Computed values

compound	space group	case	functional	remark	result
Ga₄CdAs₄Se	R3m	vacant cadmium site (Va_Cd)	DD-RSH-CAM	further charges may be stable	(-/2-) double acceptor level above the valence band 0.62 eV; (-/2-) double acceptor level below the conduction band 0.67 eV
HfCu₂Se₃	C2/m	bromine on the selenium site (Br_Se), site multiplicity 4, Wyckoff letter i, coordinates 0.42, 0, 0.65	r²SCAN with HSE06 band edges	-	(+/0) donor level above the valence band 1.21 eV; donor ionization energy (+/0) 0.06 eV